Computed values

crystal & system & theory & remark & result \\
\hline
Si$_{0.5}$Ge$_{0.5}$(100)-(2×1), with one Cl on each dimer atom, after replacing 6.5 Cl per nm² by F & removal of one surface atom as GeF4(g), lateral cell area of 1.23 nm² & HSE06//r2SCAN+rVV10 & not checked against measurements; a rebuilt layer, which a real surface needn't reach; an upper bound; one random arrangement of the alloy & removal energy (at the easiest site found, with any ligands taken from the surface) 5.82 eV \\
an isolated pair of neutral N and Pb atoms & lowest electronic state found, spin-unrestricted & scalar-relativistic r2SCAN & - & expectation value of S² (1.8 Å apart) 0.80; expectation value of S² (2 Å apart) 0.86 \\
gas-phase ion-pair formation e⁻ + CuCp(OH2) → CuCp⁻ + H2O⁺ + e⁻ & - & r2SCAN-D4//ωB97X-D3(BJ) & not checked against measurements; a structure keeps a stray imaginary mode & thermochemical threshold energy at 0 K 12.33 eV \\
reaction of SiH$_{2}$Cl$_{2}$ with SiH$_{4}$ to form SiH$_{3}$SiH$_{2}$Cl and HCl in the gas phase & - & CCSD(T)//ωB97X-D3(BJ) & not checked against measurements & activation enthalpy at 298 K (from separated reactants, singlet path) 242.7 kJ/mol \\
dissociation of adsorbed H$_{2}$ into 2 H adatoms on Mo(110) with (CH$_{3}$)$_{3}$CN preadsorbed at 1.7 nm⁻² & simulation cell of 1.75 nm² in the surface plane & rev-vdW-DF2 & this method missed its lab check on clean surfaces' barriers; the clean surface's cell may differ in width & energy of the transition state less that on the clean surface, both relative to the gas 0.01 eV \\
gaseous ReH3 & name: rhenium trihydride & binary-encounter-Bethe (BEB) theory on Hartree-Fock orbitals with an ωB97M-V threshold & not checked against measurements; Hartree-Fock's electronic state may differ from DFT's; a ground state's spin is unsure & peak total electron-impact ionization cross section 6.68 Å²; electron energy at the peak of the ionization cross section 66 eV \\
anatase TiO2 & stress-free, space group I41/amd, the ideal anatase cell's axes a ≤ b, single domain at 0 K and fixed strain & DFT-PBEsol & the same calculation in r2SCAN+rVV10 missed its lab check & permittivity between fields of ±1 MV/cm (along b) 62.6; polarization induced by 1 MV/cm (along b) 5.45 μC/cm²; energy density stored at 1 MV/cm (along b) 2.73 J/cm³ \\
lanthanum and tantalum co-doped tetragonal-phase HfO$_{2}$ (P42/nmc), at 3.12% and 3.12% of cation sites, respectively & zero pressure, one Hf$_{30}$LaTaO$_{64}$ SQS & r2SCAN+rVV10 & the tetragonal cell is distorted, and is tetragonal only on average & volume per cation site 33.47 Å³ \\
clean Nb(110) surface & etch step ClF3(g) → Cl (on 3 Nb) + 3 F (each on 3 Nb) (ClF3 breaking its Cl-F bond), lateral cell area of 1.23 nm² & r2SCAN+rVV10 & - & zero-point correction to the reaction energy (from the separated reactants to the product) -0.01 eV \\
N on O's site in amorphous In-Ga-Zn oxide (In:Ga:Zn = 1:2:1) & - & DFT-r2SCAN & a learned potential made the glass; not checked against measurements, and a related check on crystals missed & standard deviation over sites of the transition level (+1/-1) 0.21 eV; standard deviation over sites of the transition level above valence band (+1/-1) 0.23 eV \\
the gas-phase dissociative electron attachment e⁻ + GaF3(PMe3) → GaF3⁻ + PMe3 & - & ωB97M-V//ωB97X-D3(BJ) & not checked against measurements & thermochemical threshold energy at 0 K -0.21 eV \\
wurtzite GaN alloyed with Er at 4.17% of the cation sites & σ = 0, monodomain, single SQS configuration, Ga$_{46}$Er$_{2}$N$_{48}$ & DFT (LDA) & not checked against measurements & piezoelectric constant e33 0.91 C/m²; piezoelectric constant e31 -0.48 C/m²; piezoelectric constant e15 -0.33 C/m²; piezoelectric constant e31,f of a clamped film -0.74 C/m² \\
rutile SnO$_{2}$ & complex of an In-on-Sn substitution and H in an interstitial position, in the q = 0 charge state & DFT-r2SCAN & such values missed their lab check & initial-state O 1s binding-energy shift from the perfect crystal (one atom 1.2 Å from the defect's centre) 1.47 eV; initial-state O 1s binding-energy shift from the perfect crystal (one atom 1.8 Å from the defect's centre) -0.34 eV; initial-state O 1s binding-energy shift from the perfect crystal (one atom 2.3 Å from the defect's centre) -0.22 eV; initial-state O 1s binding-energy shift from the perfect crystal (one atom 2.6 Å from the defect's centre) -0.48 eV; initial-state O 1s binding-energy shift from the perfect crystal (one atom 2.9 Å from the defect's centre, the lower in value of 2 sorts there) -0.33 eV; initial-state O 1s binding-energy shift from the perfect crystal (mean over 2 atoms 2.9 Å from the defect's centre, the higher in value of 2 sorts there) 0.04 eV \\
bare NiAl(110) surface & B atom (in B2H5; bonded to 3 H and B, and to 2 Ni and Al of the surface) of reacted B2H6 (split into B2H5 (on Al and Ni) and H (on Ni)), at a coverage of 1.08/nm² & RPBE ΔSCF on r2SCAN+rVV10 geometries & its lab check passed, but had no case like this; other products may be lower & core-level B 1s binding energy (from the Fermi level, calibrated to one measured line) 189.51 eV \\
gas-phase reaction NbHF4 → NbF3 + HF & - & transition-state theory on r2SCAN-D4//PBE0-D3(BJ) & not checked against measurements; the saddle lies below the separated products; a ground state's spin is unsure; the products need a change of spin & log10 of the high-pressure rate constant in s⁻¹ (200 °C) -12.8; log10 of the high-pressure rate constant in s⁻¹ (300 °C) -8.2; log10 of the high-pressure rate constant in s⁻¹ (400 °C) -4.9 \\
amorphous In-Ga-Zn oxide (In:Ga:Zn = 3:1:1) & metal with a share of the trapped electrons at an O vacancy holding one H (charge -1; with two electrons trapped on metals) & LAK ΔSCF on r2SCAN geometries & not checked against measurements; a learned potential made the glass; most sites may ionize in a larger cell; some sites include a lasting rearrangement of the glass; most sites are probably less stable than at charge +1 & scatter (1σ) of the core-level Ga 2p binding-energy shift (over 5 sites where that is Ga) 0.34 eV; scatter (1σ) of the core-level In 3d binding-energy shift (over 10 sites where that is In) 0.28 eV \\